Computed values

[r²SCAN+rVV10] clean 2×1-reconstructed Si(001) surface, band of the Si-H stretch of SiH bonded to C and two Si (one mode per cell) at the reacting site after the step SiH4(g) → SiH3* + H* (at the two atoms of one dimer (bare Si and bare C)), 2.4 nm² cell (remark: the structure has an imaginary mode, so may not be a minimum; the product may have lower forms): mean length of the bonds involved in the stretch = 1.490 Å, Cartesian interatomic force constant along the bond = 16.2 eV/Å²
[HSE06-D3(BJ)] NH2-terminated α-cristobalite SiO2(101) (4.9 NH2/nm²), band of the symmetric N-H stretch of weakly hydrogen-bonded NH2 bonded to Si (the lower in wavenumber of 2 such; 4 modes per cell) at the reacting site before the step N-H* + HfCl4 → N-HfCl3* + HCl, 1.6 nm² cell (remark: one of several forms of this termination): mean length of the bonds involved in the stretch = 1.015 Å